{"formula": "BaHfAs2O8", "sg": "C2/m, monoclinic", "xc": "MACE-MPA-0 (machine-learned potential)", "E_f [eV/atom]": -2.39}
{"formula": "La4Au3Li", "sg": "Pmm2, orthorhombic", "xc": "PET-OMAD-S (machine-learned potential)", "remark": "doubtful: it relaxed to a cell whose proportions differ from the given one's by over 8%", "E_f [eV/atom]": -0.60}
{"formula": "lithium hexafluoroplumbate", "sg": "P-31m, trigonal", "xc": "RPA@r²SCAN", "remark": "doubtful: it includes the strain energy of another functional's geometry", "E_f [eV/atom]": -2.53}
{"formula": "InGe2Te3", "sg": "Immm, orthorhombic", "xc": "HSE06", "remark": "doubtful: it includes the strain energy of another functional's geometry", "E_f [eV/atom]": -0.12}
{"formula": "KF5", "sg": "I4_1/amd, tetragonal", "xc": "PBEsol", "E_f [eV/atom]": -0.96}
{"formula": "PtNi2In", "sg": "I-4m2, tetragonal", "xc": "r²SCAN+rVV10", "remark": "doubtful: it includes the strain energy of another functional's geometry", "E_f [eV/atom]": -0.21}
{"formula": "Cd2Hg3Te5", "sg": "I-4m2", "xc": "SCAN+rVV10", "remark": "doubtful: it includes the strain energy of another functional's geometry", "E_f [eV/atom]": -0.25}
{"formula": "Cu2HgPbS4", "sg": "I-42m, tetragonal", "xc": "rev-vdW-DF2", "remark": "doubtful: it includes the strain energy of another functional's geometry", "E_f [eV/atom]": -0.28}